DFT results

RbNa2NbO4 in I-42m by DFT (PBEsol) → elastic constant C33 41.43 GPa, elastic constant C44 16.98 GPa, VRH Poisson's ratio 0.300, vL (polycrystal) 4.240 km s⁻¹, transverse wave speed cT in a polycrystalline solid 2.265 km s⁻¹, Debye temperature ΘD from the average sound velocity 294.8 K
Al6N5As in P31m by DFT (PBEsol) → elastic constant C33 322.9 GPa, elastic constant C44 83.59 GPa, VRH Poisson's ratio 0.264, vL (polycrystal) 9.033 km s⁻¹, transverse wave speed cT in a polycrystalline solid 5.117 km s⁻¹, Debye temperature ΘD from the average sound velocity 741.2 K